Calculations on La dissolved interstitially in amorphous silicon nitride SiN:H with 20% H (Fermi level at the middle of the band gap) with r2SCAN+rVV10 on r2SCAN geometries (remark: not checked against measurements; the glass is a bond-switching model; the guest binds to a flaw of the glass in some cells) yield a most stable charge state of 1 e.
With DD-PBE0 on r2SCAN geometries, we obtain for an extra La atom in phosphosilicate glass with one P to eight Si (Fermi level at mid-gap) (remark: not checked against measurements; the glass is a bond-switching model) a most stable charge state of 1 e.
With DD-PBE0 on r2SCAN geometries, we obtain for an added Zn atom in a-Si4O5N2 (Fermi level at the middle of the band gap) (remark: not checked against measurements; a learned potential made the glass; no lower charge was tried) a most stable charge state of 0.00 e.
With HSE06 on r2SCAN geometries, we obtain for an added Mg atom in a-GeO2 (Fermi level at the middle of the band gap) (remark: not checked against measurements; a learned potential made the glass) a most stable charge state of 2 e.
Calculations on an added Mo atom in a-Si2N2O (Fermi level at the middle of the band gap) with DFT-r2SCAN (remark: not checked against measurements; a learned potential made the glass; no lower charge was tried; the guest binds to a flaw of the glass in some cells) yield a most stable charge state of 0.00 e.
With DD-PBE0 on r2SCAN geometries, we obtain for an added Na atom in a-La2O3 (Fermi level at the middle of the band gap) (remark: not checked against measurements; a learned potential made the glass) a most stable charge state of 1 e.
With PBEsol on r2SCAN geometries, we obtain for Mg dissolved interstitially in amorphous silicon nitride SiN:H with 20% H (Fermi level at the middle of the band gap) (remark: not checked against measurements; the glass is a bond-switching model; no lower charge was tried; the guest binds to a flaw of the glass in some cells) a most stable charge state of 0.00 e.
Calculations on an extra lanthanum atom in amorphous hydrogenated silicon carbide (a-SiC:H) with H content of 42% (Fermi level at the middle of the band gap) with HSE06 on r2SCAN geometries (remark: not checked against measurements; the glass is a bond-switching model) yield a most stable charge state of 1 e.